First-principles data

r²SCAN+rVV10 predicts that monoclinic ThI2Br2 (C2/m) has a me* (10° from [001]) of 2.9 mₑ, an electron effective mass along b of 5.0 mₑ and a CB effective mass me* at 10° from the a* direction of 14 mₑ.
DFT (r2SCAN) predicts that CsRb2K(TeO3)2 (P321) has an average Bader volume of Cs of 36.3 Å^3, an average Bader volume of Rb of 28.3 Å^3, an average Bader volume of K of 19.4 Å^3, an average Bader volume of Te of 27.4 Å^3 and an average Bader volume of O of 19.4 Å^3.
r²SCAN+U gives orthorhombic CaMg14NiO16 (Pmmm) a ∂Eg/∂p of 6.0 meV/GPa, a computed dE_g/d ln V of -0.98 eV, a volume dependence of the magnetic moment, ∂ln m/∂ln V of 0.02 and a bulk modulus of 163 GPa.
hybrid DFT (HSE06) predicts that monoclinic TlMn2InBr8 (C2/m) has a maximum absolute site-projected moment within Mn spheres of 4.38 μB.